Compound & Space group & Functional & Result \\
\hline
palladium telluride (Pd$_{2}$Te) & No. 62 & DFT-r2SCAN & enthalpy of formation -0.3 eV per atom \\
Sr3Zn2Ga9 & Immm & DFT-r2SCAN & ratio of absorption cross-section to particle volume for a small sphere suspended in water at wavelengths of 400 to 700 nm 12 μm²/μm³; ratio of absorption cross-section to particle volume for a small sphere suspended in water at wavelengths of 700 to 1350 nm 4.7 μm²/μm³ \\
potassium yttrium hafnium telluride (K$_{2}$Y$_{2}$HfTe$_{6}$) & No. 12 & r2SCAN+rVV10 & mean Bader charge on potassium atoms 0.80 e; mean Bader charge on yttrium atoms 1.86 e; mean Bader charge on hafnium atoms 1.92 e; mean Bader charge on tellurium atoms -1.21 e \\
Y$_{2}$SiTe & No. 166 & r2SCAN+rVV10 & number of electrons in occupied 4d states per Y atom 2.0; occupied Y 4d band center relative to the Fermi level -2.34 eV; number of electrons in occupied 3p states per Si atom 3.3; occupied Si 3p band center relative to the Fermi level -1.28 eV; number of electrons in occupied 5s states per Te atom 1.7; occupied Te 5s band center relative to the Fermi level -11.70 eV \\